Computed values

optB88-vdW predicts that Sc3Pt2Ga3(10-10) surface (P-62m, no. 189) (slab thickness = 12.2 Å) has a DOS within ~0.2 eV of EF of 0.548 states/eV per atom. vdW-DF-cx gives RhPt (I41/amd, no. 141) a DOS within ~0.2 eV of EF of 1.740 states/eV per atom and an average electron speed at the Fermi level of 3.741 10⁵ m/s. r2SCAN gives the (100) surface of IrNi (I41/amd) (5.4 Å film) a DOS within ~0.2 eV of EF of 1.526 states/eV per atom. vdW-DF-cx predicts that Ti3Co2Al3 (P-62m) has a DOS within ~0.2 eV of EF of 0.503 states/eV per atom. HISS predicts that a (110) film of MgIr8 (about 12 Å thick ({100} on the underlying cubic axes), with Co for the outermost Ir) has a DOS within ~0.2 eV of EF of 0.249 states/eV per atom, a degree of spin polarisation around EF of 21.45 % and a largest single-site spin moment (m_max) of 2.433 Bohr magnetons. r2SCAN predicts that NbWSi2C4(11-20) surface (P3m1, no. 156) (slab thickness = 6.3 Å) has a DOS within ~0.2 eV of EF of 0.176 states/eV per atom. r2SCAN predicts that a sheet of ScIBr (P21/m) (4 layers) (remark: doubtful: the cells may differ in a second way, such as a distortion that only some of them made, so their differences needn't come from the stated change) has a DOS within ~0.2 eV of EF of 0.678 states/eV per atom. HISS gives the (100) surface of TaMo6 (I4/mmm) (6.3 Å film) (remark: doubtful: the cells may differ in a second way, such as a distortion that only some of them made, so their differences needn't come from the stated change) a DOS within ~0.2 eV of EF of 0.585 states/eV per atom. r2SCAN+rVV10 gives YNi2Zn (Pmma, no. 51) a DOS within ~0.2 eV of EF of 0.674 states/eV per atom. r2SCAN+SOC gives PdZn8(100) surface (I4/mmm, no. 139) (slab thickness = 8.1 Å) (remark: doubtful) a DOS within ~0.2 eV of EF of 0.358 states/eV per atom. v2-sregTM predicts that Sc2In3 (P4/m, no. 83) has a DOS within ~0.2 eV of EF of 0.701 states/eV per atom. r2SCAN gives Ti6CoCu (I4/mmm, no. 139) a DOS within ~0.2 eV of EF of 0.928 states/eV per atom. HISS gives the (11-20) surface of Mg4Rh2SnGe (P-6m2) (11.0 Å film) a DOS within ~0.2 eV of EF of 0.306 states/eV per atom. r2SCAN predicts that Hf4RhPd (Cmmm, no. 65) has a DOS within ~0.2 eV of EF of 0.587 states/eV per atom. BEEF-vdW predicts that the (100) surface of La2ScGe2 (P4/mbm) (11.2 Å film) has a DOS within ~0.2 eV of EF of 1.020 states/eV per atom. vdW-DF3-opt1 gives Cu6Zn5Ge(001) surface (P2/m, no. 10) (slab thickness = 6.4 Å) (remark: doubtful) a DOS within ~0.2 eV of EF of 0.324 states/eV per atom. PBEsol gives MoRh2Al (P4/mmm) a DOS within ~0.2 eV of EF of 0.378 states/eV per atom, an average electron speed at the Fermi level of 5.257 10⁵ m/s, a GH of 142.9 GPa, a Young's modulus (Voigt–Reuss–Hill average) of 360.6 GPa, an elastic modulus C11 of 476.5 GPa and an elastic modulus C12 of 101.7 GPa. PBEsol predicts that BaAu2InSn (I-4m2, no. 119) has a DOS within ~0.2 eV of EF of 0.473 states/eV per atom, a GH of 23.23 GPa, a Young's modulus (Voigt–Reuss–Hill average) of 62.48 GPa, an elastic modulus C11 of 96.83 GPa, an elastic modulus C12 of 42.12 GPa and an elastic modulus C13 of 59.58 GPa. HSE06 gives PtAg2(10-11) surface (P-3m1, no. 164) (slab thickness = 4.6 Å) a DOS within ~0.2 eV of EF of 0.351 states/eV per atom. r2SCAN predicts that the (001) surface of Rh2In9 (P21/c) (9.7 Å film) has a DOS within ~0.2 eV of EF of 0.422 states/eV per atom. PBEsol predicts that a (010)-cut slab of Co5Pt6Cu (thickness ≈ 11 Å, indexed as {110} in the underlying tetragonal cell, Ni substituted for the outermost Co) has a DOS within ~0.2 eV of EF of 1.139 states/eV per atom, a degree of spin polarisation around EF of -48.53 % and a largest single-site spin moment (m_max) of 2.012 Bohr magnetons. HISS gives Ca2AgCu2(010) surface (C2/c, no. 15) (slab thickness = 11.1 Å) a DOS within ~0.2 eV of EF of 0.421 states/eV per atom. HSE06 predicts that the (100) surface of Ti3Ru4Al (I4/mmm) (10.7 Å film) has a DOS within ~0.2 eV of EF of 0.358 states/eV per atom. PBEsol predicts that Y2NBi(100) surface (P4/nmm, no. 129) (slab thickness = 6.8 Å) has a DOS within ~0.2 eV of EF of 0.257 states/eV per atom. r2SCAN predicts that PtPd8Zn2(100) surface (C2/m, no. 12) (slab thickness = 6.7 Å) has a DOS within ~0.2 eV of EF of 1.089 states/eV per atom. HSE06 predicts that TiMo(010) surface (Pmmn, no. 59) (slab thickness = 4.4 Å) has a DOS within ~0.2 eV of EF of 0.628 states/eV per atom. PBEsol+SOC predicts that CoNi2Zn (I4/mmm, no. 139) has a DOS within ~0.2 eV of EF of 1.223 states/eV per atom, a largest single-site spin moment (m_max) of 1.528 Bohr magnetons and a maximum absolute site-resolved orbital moment m_orb of 0.078 Bohr magnetons. HSE06 predicts that CaTi2Ga4(100) surface (I4/mmm, no. 139) (slab thickness = 3.4 Å) (remark: doubtful) has a DOS within ~0.2 eV of EF of 0.805 states/eV per atom. HSE12 predicts that ScZr8(10-10) surface (P6/mmm, no. 191) (slab thickness = 14.9 Å) has a DOS within ~0.2 eV of EF of 0.765 states/eV per atom. PBEsol gives the (001) surface of MgAgF4 (P21/c) (8.1 Å film) a DOS within ~0.2 eV of EF of 0.703 states/eV per atom. r2SCAN predicts that Y2InN(001) surface (Cmcm, no. 63) (slab thickness = 4.8 Å) has a DOS within ~0.2 eV of EF of 0.542 states/eV per atom. r2SCAN gives Mg4ScSe5(100) surface (I4/mmm, no. 139) (slab thickness = 7.7 Å) a DOS within ~0.2 eV of EF of 0.415 states/eV per atom.